Calculated properties

Within r2SCAN, TaO(AsO₄) (space group Pnma, No. 62) is found to have a calculated E_gap of 4.18 eV.

B20 rhodium monosilicide was studied in RPBE (remark: +3.02 eV on another face), where its RPBE-calculated carbon adsorption energy ΔE_C* equals 3.41 eV.

ZrMoCo₂Si₂ (space group Pmn2₁, No. 31) was studied in r2SCAN+rVV10, where its volume equals 13.3 A^3/atom.

BiMg₁₆Si₇O₃₁F (space group Cm, No. 8) was studied in r2SCAN0, where its calculated E_gap equals 5.31 eV.